DFT results

## tetragonal NiRhZnGe (space group No. 119)
r²SCAN results
Ge 4s electron count per atom (filled states): 1.5
centre of gravity of the occupied Ge 4s states with respect to the Fermi energy: -10.15 eV
Ge 4p electron count per atom (filled states): 3.2
centre of gravity of the occupied Ge 4p states with respect to the Fermi energy: -4.93 eV

## tetragonal NiRhIrPd (space group No. 99)
r²SCAN results
Pd 4d electron count per atom (filled states): 9.3
centre of gravity of the occupied Pd 4d states with respect to the Fermi energy: -3.12 eV

## tetragonal Na₅Ho₄Si₄O₁₆F (space group No. 82)
r²SCAN results
Ho 5d electron count per atom (filled states): 1.2
Ho 5d-band center vs. VBM (occupied states): -2.77 eV
Si 3p electron count per atom (filled states): 0.9
Si 3p-band center vs. VBM (occupied states): -3.58 eV
O 2p electron count per atom (filled states): 5.1
O 2p-band center vs. VBM (occupied states): -1.97 eV

## monoclinic Au₅AlSn₂ (space group No. 12)
r²SCAN results
Sn 5p electron count per atom (filled states): 2.6
centre of gravity of the occupied Sn 5p states with respect to the Fermi energy: -3.73 eV

## tetragonal Zr₅Zn₂Bi (space group No. 140)
r²SCAN results
Bi 6p electron count per atom (filled states): 3.7
centre of gravity of the occupied Bi 6p states with respect to the Fermi energy: -3.62 eV

## tetragonal TaNb₅Pt₂ (space group No. 115)
r²SCAN results
Ta 5d electron count per atom (filled states): 3.9
centre of gravity of the occupied Ta 5d states with respect to the Fermi energy: -2.55 eV
Nb 4d electron count per atom (filled states): 4.2
centre of gravity of the occupied Nb 4d states with respect to the Fermi energy: -2.41 eV
Pt 5d electron count per atom (filled states): 8.7
centre of gravity of the occupied Pt 5d states with respect to the Fermi energy: -4.49 eV

## tetragonal CaGa₄ (space group No. 139)
r²SCAN results
Ga 4s electron count per atom (filled states): 1.1
centre of gravity of the occupied Ga 4s states with respect to the Fermi energy: -6.87 eV
Ga 4p electron count per atom (filled states): 2.3
centre of gravity of the occupied Ga 4p states with respect to the Fermi energy: -3.77 eV

## tetragonal Ac₂ZnCrO₆ (space group No. 123)
r2SCAN+U results
Ac 5f electron count per atom (filled states): 0.4
Ac 5f-band center vs. VBM (occupied states): -3.19 eV
O 2p electron count per atom (filled states): 4.9
O 2p-band center vs. VBM (occupied states): -3.07 eV

## α-AlF3 (space group R-3c)
r²SCAN results
Al 3p electron count per atom (filled states): 0.5
Al 3p-band center vs. VBM (occupied states): -3.50 eV
F 2p electron count per atom (filled states): 5.7
F 2p-band center vs. VBM (occupied states): -1.88 eV

## GdPuBr6 (space group C2)
r2SCAN+rVV10 results
Gd 5d electron count per atom (filled states): 1.7
Gd 4f electron count per atom (filled states): 7.1
Gd 4f-band center vs. VBM (occupied states): -5.17 eV
Pu 6d electron count per atom (filled states): 1.9
Pu 5f electron count per atom (filled states): 5.3
Pu 5f-band center vs. VBM (occupied states): -0.58 eV

## trigonal La₃Zn₃SbSi₂O₁₄ (space group No. 150)
r²SCAN results
La 5d electron count per atom (filled states): 1.1
La 5d-band center vs. VBM (occupied states): -2.78 eV
La 4f electron count per atom (filled states): 0.2
La 4f-band center vs. VBM (occupied states): -1.90 eV
Zn 3d electron count per atom (filled states): 9.9
Zn 3d-band center vs. VBM (occupied states): -3.82 eV

## TaV6Mo2 (space group C2/m)
r²SCAN results
Ta 5d electron count per atom (filled states): 4.1
centre of gravity of the occupied Ta 5d states with respect to the Fermi energy: -2.12 eV
V 3d electron count per atom (filled states): 3.9
centre of gravity of the occupied V 3d states with respect to the Fermi energy: -1.41 eV
Mo 4d electron count per atom (filled states): 5.5
centre of gravity of the occupied Mo 4d states with respect to the Fermi energy: -2.21 eV

## monoclinic CoCl₂·2H₂O (space group No. 12)
r2SCAN+U+rVV10 results
Cl 3p electron count per atom (filled states): 5.6
Cl 3p-band center vs. VBM (occupied states): -1.87 eV

## orthorhombic La₂Au₃Zn₂ (space group No. 63)
r²SCAN results
Zn 3d electron count per atom (filled states): 10
centre of gravity of the occupied Zn 3d states with respect to the Fermi energy: -7.51 eV

## monoclinic Li₂AlB₅O₁₀ (space group No. 14)
r²SCAN results
Al 3p electron count per atom (filled states): 0.7
Al 3p-band center vs. VBM (occupied states): -3.90 eV
B 2p electron count per atom (filled states): 1.1
B 2p-band center vs. VBM (occupied states): -4.63 eV
O 2p electron count per atom (filled states): 5.0
O 2p-band center vs. VBM (occupied states): -2.80 eV

## orthorhombic KCuTiTeSe₂ (space group No. 63)
r2SCAN+rVV10 results
K 3p electron count per atom (filled states): 6.0
centre of gravity of the occupied K 3p states with respect to the Fermi energy: -14.71 eV
Cu 3d electron count per atom (filled states): 9.7
centre of gravity of the occupied Cu 3d states with respect to the Fermi energy: -3.06 eV
Ti 3d electron count per atom (filled states): 2.7
centre of gravity of the occupied Ti 3d states with respect to the Fermi energy: -2.82 eV

## triclinic C₂₈H₂₈N₂Ni₂O₁₄ (space group No. 2)
r2SCAN+rVV10 results
C 2p electron count per atom (filled states): 2.6
C 2p-band center vs. VBM (occupied states): -5.29 eV
O 2p electron count per atom (filled states): 4.8
O 2p-band center vs. VBM (occupied states): -4.11 eV

## orthorhombic La₅NiSn₂ (space group No. 55)
r²SCAN results
La 5d electron count per atom (filled states): 2.2
centre of gravity of the occupied La 5d states with respect to the Fermi energy: -1.41 eV
La 4f electron count per atom (filled states): 0.1
centre of gravity of the occupied La 4f states with respect to the Fermi energy: -1.18 eV
Ni 3d electron count per atom (filled states): 8.8
centre of gravity of the occupied Ni 3d states with respect to the Fermi energy: -2.07 eV

## orthorhombic Li₂Ga (space group No. 63)
r²SCAN results
Ga 4s electron count per atom (filled states): 1.2
centre of gravity of the occupied Ga 4s states with respect to the Fermi energy: -6.15 eV
Ga 4p electron count per atom (filled states): 2.9
centre of gravity of the occupied Ga 4p states with respect to the Fermi energy: -1.93 eV

## orthorhombic CeNi (space group No. 63)
r²SCAN results
Ce 5d electron count per atom (filled states): 2.6
centre of gravity of the occupied Ce 5d states with respect to the Fermi energy: -2.04 eV
Ce 4f electron count per atom (filled states): 1.1
centre of gravity of the occupied Ce 4f states with respect to the Fermi energy: -0.59 eV
Ni 3d electron count per atom (filled states): 8.8
centre of gravity of the occupied Ni 3d states with respect to the Fermi energy: -2.11 eV

## monoclinic Gd₃Pd₂ (space group No. 14)
r²SCAN results
Gd 5d electron count per atom (filled states): 2.0
centre of gravity of the occupied Gd 5d states with respect to the Fermi energy: -1.90 eV
Gd 4f electron count per atom (filled states): 7.0
centre of gravity of the occupied Gd 4f states with respect to the Fermi energy: -5.59 eV
Pd 4d electron count per atom (filled states): 9.3
centre of gravity of the occupied Pd 4d states with respect to the Fermi energy: -3.46 eV

## monoclinic La₆Ir₂Se₃S (space group No. 12)
r2SCAN+rVV10 results
La 5d electron count per atom (filled states): 2.0
centre of gravity of the occupied La 5d states with respect to the Fermi energy: -3.09 eV
La 4f electron count per atom (filled states): 0.2
centre of gravity of the occupied La 4f states with respect to the Fermi energy: -2.58 eV
Ir 5d electron count per atom (filled states): 8.0
centre of gravity of the occupied Ir 5d states with respect to the Fermi energy: -2.75 eV

## Ba3Ti4Nb4O21 (space group C2/c)
r²SCAN results
O 2p electron count per atom (filled states): 4.9
O 2p-band center vs. VBM (occupied states): -2.20 eV

## K4Re2OCl10 (space group I4/mmm)
r2SCAN+rVV10 results
K 3p electron count per atom (filled states): 6.0
K 3p-band center vs. VBM (occupied states): -13.04 eV
Re 5d electron count per atom (filled states): 4.9
Re 5d-band center vs. VBM (occupied states): -3.20 eV
O 2p electron count per atom (filled states): 4.8
O 2p-band center vs. VBM (occupied states): -5.11 eV